DFT results

KIrS2 (space group R-3m) (wavelength: 850, thickness: 1000, diameter: 20, bias: 1, gap: G0W0, bands: hse06) was studied in G0W0@r2SCAN, with r2SCAN's spin-orbit correction, where its theoretical photodiode E_g equals 2.24 eV.
Within HSE06, without spin-orbit coupling, BeZnSi2P4 (space group I-42m) (wavelength: 940, thickness: 600, diameter: 5, bias: 1.2, gap: HSE06, bands: hse06) is found to have a theoretical photodiode E_g of 1.55 eV.
CsMg4Sb2P (space group P4/mmm) (wavelength: 355, thickness: 2000, diameter: 80, bias: 5, gap: HSE06, bands: semilocal, electron mobility: 200) was studied in HSE06, with r2SCAN's spin-orbit correction (remark: with an input set by hand), where its theoretical photodiode E_g equals 1.19 eV.
Ba2PbO3 (space group P21/c) (wavelength: 355, thickness: 2000, diameter: 50, bias: 3, gap: HSE06, bands: semilocal, electron mobility: 6, hole mobility: 1) was studied in HSE06, with r2SCAN's spin-orbit correction (remark: with an input set by hand), where its theoretical photodiode E_g equals 3.40 eV.
Within HSE06, with r2SCAN's spin-orbit correction, CaBi2Se4 (space group R-3m) is found to have a theoretical photodiode E_g of 0.61 eV.
Within HSE06, with r2SCAN's spin-orbit correction, Tl2Sn2S5 (space group C2/c) is found to have a theoretical photodiode E_g of 2.11 eV.
hexagonal YGaO3 (space group P63cm) was studied in HSE06, with r2SCAN's spin-orbit correction, where its theoretical photodiode E_g equals 4.74 eV.
Within HSE06, with r2SCAN's spin-orbit correction, SrAg2Se2 (space group P-3m1) is found to have a theoretical photodiode E_g of 1.37 eV.
ZnGa2TeSe3 (space group P2/m) (wavelength: 980, thickness: 1500, diameter: 30, bias: 3, gap: HSE06, bands: semilocal) was studied in HSE06, with r2SCAN's spin-orbit correction, where its theoretical photodiode E_g equals 1.13 eV.
Within HSE06, with r2SCAN's spin-orbit correction, zircon-type ScAsO4 (space group I41/amd) is found to have a theoretical photodiode E_g of 6.00 eV.
NiAs-type BaO was studied in HSE06, with r2SCAN's spin-orbit correction, where its theoretical photodiode E_g equals 3.80 eV.
Within G0W0@r2SCAN, with r2SCAN's spin-orbit correction, HgCd2Te2Se (space group I-4m2) (wavelength: 850, thickness: 600, diameter: 5, bias: 1.2, gap: G0W0, bands: hse06) is found to have a theoretical photodiode E_g of 0.61 eV.
AsPO5 (space group P212121) was studied in HSE06, with r2SCAN's spin-orbit correction, where its theoretical photodiode E_g equals 4.50 eV.
Within HSE06, with r2SCAN's spin-orbit correction, MgCd2Se3 (space group Imm2) is found to have a theoretical photodiode E_g of 2.06 eV.
PbBiO2Cl (space group Cmcm) was studied in HSE06, with r2SCAN's spin-orbit correction, where its theoretical photodiode E_g equals 2.89 eV.
Sn2MoO5 (space group P21/c) was studied in HSE06, with r2SCAN's spin-orbit correction, where its theoretical photodiode E_g equals 2.19 eV.
Within HSE06, with r2SCAN's spin-orbit correction, InSiTe3 (space group P-31m) is found to have a theoretical photodiode E_g of 0.85 eV.
Within HSE06, with r2SCAN's spin-orbit correction, SrLa2BeO5 (space group Pna21) is found to have a theoretical photodiode E_g of 5.53 eV.
Within HSE06, with r2SCAN's spin-orbit correction, SrSnS3 (space group Pnma) is found to have a theoretical photodiode E_g of 1.63 eV.
2H-MoTe2 (space group P63/mmc) was studied in HSE06, with r2SCAN's spin-orbit correction, where its theoretical photodiode E_g equals 1.17 eV.
SbO(AsO4) (space group P212121) was studied in HSE06, with r2SCAN's spin-orbit correction, where its theoretical photodiode E_g equals 3.96 eV.
Within HSE06, with r2SCAN's spin-orbit correction, Nb3SBr6Cl (space group Cm) (wavelength: 355, thickness: 2000, diameter: 50, bias: 3, gap: HSE06, bands: semilocal) is found to have a theoretical photodiode E_g of 1.61 eV.
Within HSE06, with r2SCAN's spin-orbit correction, HfTeO5 (space group C2/c) is found to have a theoretical photodiode E_g of 3.90 eV.
Within HSE06, with r2SCAN's spin-orbit correction, Bi3O2S3 (space group C2/m) (wavelength: 980, thickness: 1500, diameter: 20, bias: 2, gap: HSE06, bands: hse06) is found to have a theoretical photodiode E_g of 0.48 eV.
AgZn2BO4 (space group I-42m) was studied in HSE06, with r2SCAN's spin-orbit correction, where its theoretical photodiode E_g equals 2.05 eV.
Within HSE06, with r2SCAN's spin-orbit correction, Bi2SiO5 (space group Cmc21) is found to have a theoretical photodiode E_g of 3.68 eV.
Within HSE06, with r2SCAN's spin-orbit correction, K5Te3 (space group I4/m) is found to have a theoretical photodiode E_g of 0.80 eV.
Within HSE06, with r2SCAN's spin-orbit correction, Ba3Si4P6 (space group P21/m) is found to have a theoretical photodiode E_g of 1.06 eV.
AuScS2 (space group R-3m) was studied in HSE06, with r2SCAN's spin-orbit correction, where its theoretical photodiode E_g equals 2.06 eV.
Within HSE06, with r2SCAN's spin-orbit correction, CdGeTeO6 (space group P312) is found to have a theoretical photodiode E_g of 3.77 eV.
InSbS (space group C2/m) was studied in HSE06, with r2SCAN's spin-orbit correction, where its theoretical photodiode E_g equals 1.35 eV.
RbDyO2 (space group R-3m) was studied in HSE06, without spin-orbit coupling (remark: 4f levels left out), where its theoretical photodiode E_g equals 5.08 eV.